Calculated properties

r2SCAN predicts that HfRhPt2 in P4/mmm has an unscreened intraband plasma energy of 4.64 eV, a minimum unscreened ħω_p over polarizations of 4.54 eV, a lowest plasmon energy of 13.30 eV, a solar absorptance α_s (opaque) of 46 %, a visible light transmission (VLT) through a 10 nm film of 20 % and a width of the hyperbolic frequency range of 0.00 eV.
r2SCAN+rVV10 gives Tl2AgUS4 in P2/m an absolute difference between majority- and minority-spin VBM energies of 0.08 eV and a CBM offset between the two spin channels of 0.55 eV.
r2SCAN gives Zr2Mn3 in Fdd2, #43 a magnetization M of 1.63 Bohr magnetons per atom.
r2SCAN gives MnFe14Ge in Cmmm, #65 a calculated energy band gap of 0.00 eV.
r2SCAN gives MgPd2Au6 in P42/mnm a reflectivity (450 nm) of 49 %, a reflectivity (550 nm) of 57 %, a reflectivity (633 nm) of 62 % and a reflectivity (650 nm) of 63 %.
r2SCAN predicts that Y2NiCu4Ga3 in P-4m2, #115 has a 400–700 nm absorption cross section per volume of a sphere in water in the small-particle limit of 31 μm²/μm³ and a 700–1350 nm absorption cross section per volume of a sphere in water in the small-particle limit of 3.9 μm²/μm³.
r2SCAN predicts that Cr5Ga in Cmmm, #65 has a mean Bader basin volume V_Bader of Cr of 12.9 Å³ and a mean Bader basin volume V_Bader of Ga of 15.4 Å³.
r2SCAN+rVV10 gives Rb3BrCl2 in Immm an energy above the ground-state hull of 9 meV per atom, a cohesive energy per atom of 3.27 eV per atom and a D_calc of 3.07 g/cm^3.
r2SCAN predicts that SrPt3P in P4mm, #99 has a mean Bader basin volume V_Bader of Sr of 16.1 Å³, a mean Bader basin volume V_Bader of Pt of 20.7 Å³ and a mean Bader basin volume V_Bader of P of 13.5 Å³.
r2SCAN predicts that Ni4PtZn5 in P4/mmm, #123 has a NN Ni–Zn separation of 2.47 angstrom and a NN Pt–Zn separation of 2.66 angstrom.
r2SCAN predicts that ZrTi5Al3 in P63/mcm, #193 has a magnitude of the Al quadrupole coupling constant of 3.42 MHz and a highest-frequency Al NQR line of 0.930 MHz.
r2SCAN + spin-orbit coupling gives Ag2In2Te3S in C2, #5 a SOC-induced split-off energy of the valence band of 0.48 eV, an energy separation of the spin-split valence bands of 9 meV, a k-linear spin-splitting coefficient of the valence band of 0.52 eV Å, a CB spin splitting of 8 meV and a k-linear conduction-band spin-splitting coefficient of 0.74 eV Å.
r2SCAN predicts that Sc4HfZr3N8 in R-3m has a λ at the reflectance dip of 490 nm and a reflectance at the dip minimum of 1 %.
r2SCAN gives Ca2ZrPt7P3 in I-4m2, #119 a mean imaginary part of the interband dielectric function from 800 to 2500 nm of 29.
r2SCAN gives Zr2NiZn6 in P-3m1, #164 a ρ × λ (worst axis) of 20.8 ×10⁻¹⁶ Ω m².
r2SCAN predicts that Ti5Te4 in I4/m, #87 has a plasma energy of 1.03 eV, a √⟨v_F²⟩ of 1.40 ×10⁵ m/s, a ρλ of 69.8 ×10⁻¹⁶ Ω m², a minimum unscreened plasma frequency of 0.99 eV, a maximum Drude plasma frequency of 1.05 eV and a ρλ along the most favorable axis of 66.4 ×10⁻¹⁶ Ω m².